orthorhombic molybdenum nitride (MoN) (Pnma), Br bound to the N vacancy by PBEsol on rescaled r2SCAN geometries (remark: not checked against measurements; the small cell strains the interstitial, raising its energy) -> log₁₀(N_vac/N_host) for a trapped Br fraction of 0.5 at T = 100 °C -54.4, log₁₀(N_vac/N_host) for a trapped Br fraction of 0.5 at T = 400 °C -30.1, log₁₀(N_vac/N_host) for a trapped Br fraction of 0.5 at T = 800 °C -18.9
CoAl (Pm-3m), Br trapped at a vacancy of Al by r2SCAN+rVV10 on rescaled r2SCAN geometries (remark: not checked against measurements; run without spin, though r2SCAN would give the crystal moments; the small cell strains the interstitial, raising its energy) -> log₁₀(N_vac/N_host) for a trapped Br fraction of 0.5 at T = 100 °C -105.4, log₁₀(N_vac/N_host) for a trapped Br fraction of 0.5 at T = 400 °C -58.7, log₁₀(N_vac/N_host) for a trapped Br fraction of 0.5 at T = 800 °C -37.1